Task: estimate the hybrid DFT (HSE06) result for an N vacancy near the interface of SiO2 on Si3N4 (model 2) (3-coordinated site (all Si) in amorphous Si3N4, 4.9 Å away from interface 2) (remark: one site in one model; this method missed its lab check).
Answer: isotropic Si-29 hyperfine coupling constant of the atom with the largest spin density, charge state -2 -224.1 MHz

Q: What does hybrid DFT (HSE06) give for a regular Si-Si bond with added NH near the interface of Si4O5N2 on Si(001) (z = 0.1 Å into amorphous Si4O5N2, with z = 0 at interface 2) (remark: one site in one model; this method missed its lab check)?
A: The isotropic Si-29 hyperfine coupling constant of the atom with the largest spin density, charge state +1 is -282.2 MHz.